Formula & Space group & Functional & Remark & Energy of mixing from CdTe and ZnTe in the P63mc structure [meV/atom] \\
\hline
ordered Zn0.125Cd0.875Te & P3m1, trigonal & r2SCAN meta-GGA & doubtful: it includes the strain energy of another functional's geometry & 4.716 \\